| compound | symmetry | method | result |
|---|---|---|---|
| RbInC2O6 | #148 | DFT (PBEsol) | lowest zone-center optical phonon frequency (negative if imaginary) 72.74 1/cm; average ε∞ 2.776; mean long-wavelength refractive index 1.666; ne − no -0.236 |
| BaPtAs2 | #63 | DFT (r2SCAN) | lowest zone-center optical phonon frequency (negative if imaginary) 48.84 1/cm |